DFT results

Zr2Ti4Co3C3 in C2/c; DFT (r2SCAN); states at the Fermi level 0.51 per eV per atom
Pt<sub>4</sub>Na<sub>3</sub>Ge<sub>4</sub> in I-43m; DFT (r2SCAN); states at the Fermi level 0.26 per eV per atom